Calculated properties

Calculations on the (001) face of rocksalt CdSe (film thickness 14.3 Å) with PBE (remark: doubtful) yield a density of electronic states g(E) within roughly 0.2 eV on either side of the Fermi level of 0.162 states/eV per atom.
With PBE, we obtain for a (100) slab of TiGeSb (~7 Å thick) a density of electronic states g(E) within roughly 0.2 eV on either side of the Fermi level of 0.747 states/eV per atom.
With PBEsol, we obtain for the (110) surface of η-AuSn4 (space group Ccce) (5.8 Å film) (remark: doubtful) a density of electronic states g(E) within roughly 0.2 eV on either side of the Fermi level of 0.461 states/eV per atom.
With PBEsol+D3(BJ), we obtain for Ti₂O₃ (space group R-3c) (remark: doubtful) a density of electronic states g(E) within roughly 0.2 eV on either side of the Fermi level of 0.393 states/eV per atom.
Calculations on the (11-20) face of CoAgAl₄ (space group R-3m) (film thickness 4.1 Å) with AM05 (remark: doubtful) yield a density of electronic states g(E) within roughly 0.2 eV on either side of the Fermi level of 0.500 states/eV per atom.
With rev-vdW-DF2, we obtain for the (100) face of ordered TiSe₀.₅S₀.₅ (space group Imm2) (film thickness 9.9 Å) a density of electronic states g(E) within roughly 0.2 eV on either side of the Fermi level of 0.749 states/eV per atom.
Calculations on VZn₃ (space group Pm-3m) with LDA (VWN) yield a density of electronic states g(E) within roughly 0.2 eV on either side of the Fermi level of 0.473 states/eV per atom and a ⟨v_F⟩ of 3.734 10⁵ m/s.
Calculations on SrCu₂N₂ (space group P2/m) with PBE yield a density of electronic states g(E) within roughly 0.2 eV on either side of the Fermi level of 0.718 states/eV per atom.
With revPBE+D3(BJ), we obtain for the (110) surface of fluorite-type LuH2 (space group Fm-3m) (3.5 Å film) a density of electronic states g(E) within roughly 0.2 eV on either side of the Fermi level of 0.287 states/eV per atom.
With r²SCAN, we obtain for the (100) face of LuNi₂B₂C (space group I4/mmm) (film thickness 6.9 Å) a density of electronic states g(E) within roughly 0.2 eV on either side of the Fermi level of 0.467 states/eV per atom.
With r²SCAN, we obtain for the (110) surface of W4Mo (space group C2/m) (12.7 Å film) a density of electronic states g(E) within roughly 0.2 eV on either side of the Fermi level of 0.656 states/eV per atom.
With PBEsol, we obtain for fcc Pd (remark: doubtful: the average over energy may be far from the value at the Fermi level itself, and can even change the other way) a density of electronic states g(E) within roughly 0.2 eV on either side of the Fermi level of 2.141 states/eV per atom.
With LDA, we obtain for Ga₃PBi₂ (space group Imm2) a density of electronic states g(E) within roughly 0.2 eV on either side of the Fermi level of 0.071 states/eV per atom.
With PBE, we obtain for the (110) surface of MnFeNi2 (space group P4mm) (3.5 Å film) a density of electronic states g(E) within roughly 0.2 eV on either side of the Fermi level of 1.220 states/eV per atom and an electron spin polarization in an energy window around E_F of -64.93 %.
Calculations on the (001) face of CoPt (space group Pmma) (film thickness 13.7 Å) with PBEsol yield a density of electronic states g(E) within roughly 0.2 eV on either side of the Fermi level of 1.152 states/eV per atom, an electron spin polarization in an energy window around E_F of -64.00 % and a maximum atom-resolved spin moment of 1.953 Bohr magnetons.
With PBEsol, we obtain for the (0001) face of InAu₃O₂ (space group R-3m) (film thickness 10.1 Å) a density of electronic states g(E) within roughly 0.2 eV on either side of the Fermi level of 0.025 states/eV per atom.